{"formula": "double perovskite Cs2NaYBr6", "xc": "r2SCAN+rVV10", "net moment [μB/atom]": 0.00}
{"formula": "BaSrTh2N4", "sg": "P-6m2", "xc": "r2SCAN+rVV10", "net moment [μB/atom]": 0.00}